Computed values

tetragonal Mg4In5 in #139
functional: r2SCAN
CIELAB lightness L*: 96
CIELAB a*: 0.00
b*: 0.00
CIELAB chroma C*: 0.00

monoclinic Sc5Zr4N10 in #12
functional: r2SCAN
CIELAB lightness L*: 61
CIELAB a*: -3
b*: -4
CIELAB chroma C*: 5

monoclinic Li5MgAu6 in #10
functional: r2SCAN
CIELAB lightness L*: 93
CIELAB a*: -3
b*: 2
CIELAB chroma C*: 3

monoclinic La8AgZn2 in #12
functional: r2SCAN
CIELAB lightness L*: 87
CIELAB a*: -2
b*: 3
CIELAB chroma C*: 4

TiIr5Al4 in P4/mmm
functional: r2SCAN
CIELAB lightness L*: 72
CIELAB a*: 3
b*: -1
CIELAB chroma C*: 4

tetragonal LaMg2In2 in #139
functional: r2SCAN
CIELAB lightness L*: 80
CIELAB a*: -2
b*: 3
CIELAB chroma C*: 3

orthorhombic Zr2Fe5B4 in #69
functional: r2SCAN
CIELAB lightness L*: 76
CIELAB a*: 2
b*: 1
CIELAB chroma C*: 2

orthorhombic La3MgNi3 in #63
functional: r2SCAN
CIELAB lightness L*: 80
CIELAB a*: -1
b*: -1
CIELAB chroma C*: 2

tetragonal Y2BiO2 in #139
functional: r2SCAN
CIELAB lightness L*: 69
CIELAB a*: 28
b*: 38
CIELAB chroma C*: 47

cubic Sr3LaAu4 in #229
functional: r2SCAN
CIELAB lightness L*: 81
CIELAB a*: 1
b*: 59
CIELAB chroma C*: 59

orthorhombic Sr3Ni3Zn in #63
functional: r2SCAN
CIELAB lightness L*: 76
CIELAB a*: 2
b*: 0.00
CIELAB chroma C*: 2

Cs4Au7Sn2 in R-3m
functional: r2SCAN
CIELAB lightness L*: 66
CIELAB a*: -3
b*: -13
CIELAB chroma C*: 13

tetragonal La2MgNi3Ga4 in #115
functional: r2SCAN
CIELAB lightness L*: 78
CIELAB a*: 6
b*: 4
CIELAB chroma C*: 7

AgGa2Al9 in P4/mmm
functional: r2SCAN
CIELAB lightness L*: 97
CIELAB a*: 0.00
b*: 0.00
CIELAB chroma C*: 0.00

tetragonal RhPdPt6 in #123
functional: r2SCAN
CIELAB lightness L*: 89
CIELAB a*: -1
b*: 3
CIELAB chroma C*: 3

YV6Sn2Ge4 in P6/mmm
functional: r2SCAN
CIELAB lightness L*: 75
CIELAB a*: 1
b*: 6
CIELAB chroma C*: 6

orthorhombic MgZn in #63
functional: r2SCAN
CIELAB lightness L*: 91
CIELAB a*: -1
b*: -3
CIELAB chroma C*: 3

monoclinic Pt3Al5Si in #15
functional: r2SCAN
CIELAB lightness L*: 91
CIELAB a*: -8
b*: 38
CIELAB chroma C*: 39

trigonal LaRhPtIn in #164
functional: r2SCAN
CIELAB lightness L*: 77
CIELAB a*: 0.00
b*: 0.00
CIELAB chroma C*: 0.00

tetragonal Hf5In2Al in #139
functional: r2SCAN
CIELAB lightness L*: 77
CIELAB a*: 1
b*: 3
CIELAB chroma C*: 3

orthorhombic La2GaSb in #63
functional: r2SCAN+rVV10
CIELAB lightness L*: 71
CIELAB a*: 2
b*: -1
CIELAB chroma C*: 3

TiVC in I-42d
functional: r2SCAN
CIELAB lightness L*: 77
CIELAB a*: 0.00
b*: 3
CIELAB chroma C*: 3

trigonal SrMgPt2Zn2 in #164
functional: r2SCAN
CIELAB lightness L*: 82
CIELAB a*: -5
b*: 6
CIELAB chroma C*: 8

rhombohedral CaNiCu2 in #160
functional: r2SCAN
CIELAB lightness L*: 79
CIELAB a*: 1
b*: 2
CIELAB chroma C*: 2

BaPtZn2Ge in I4mm
functional: r2SCAN
CIELAB lightness L*: 82
CIELAB a*: -4
b*: 2
CIELAB chroma C*: 5

orthorhombic SrPtAuAl5 in #44
functional: r2SCAN
CIELAB lightness L*: 79
CIELAB a*: 0.00
b*: -5
CIELAB chroma C*: 5

Mg2Pd3Hg in Cmmm
functional: r2SCAN
CIELAB lightness L*: 81
CIELAB a*: 3
b*: 7
CIELAB chroma C*: 8

BaTi2As2 in I4/mmm
functional: r2SCAN
CIELAB lightness L*: 64
CIELAB a*: -2
b*: -1
CIELAB chroma C*: 2

ScFeCoP2 in I-4m2
functional: r2SCAN
CIELAB lightness L*: 74
CIELAB a*: -3
b*: 2
CIELAB chroma C*: 4

orthorhombic La2Ir2Au in #71
functional: r2SCAN
CIELAB lightness L*: 73
CIELAB a*: 0.00
b*: -2
CIELAB chroma C*: 2

tetragonal YAgGe2 in #123
functional: r2SCAN
CIELAB lightness L*: 85
CIELAB a*: 0.00
b*: 5
CIELAB chroma C*: 5

orthorhombic PdCuAuGa in #47
functional: r2SCAN
CIELAB lightness L*: 80
CIELAB a*: -2
b*: 5
CIELAB chroma C*: 5